DFT results

[HSE06] o-hafnium(IV) oxide (Pca2_1, No. 29), Mg dopant on a Hf site next to an Al dopant on a Hf site (MgHf–AlHf) (remark: the host may rearrange around Al_Hf–Mg_Hf(0); the host may rearrange around Mg_Hf(0)): association energy (energy cost of separating the pair) for neutral pair from neutral constituents = 1.30 eV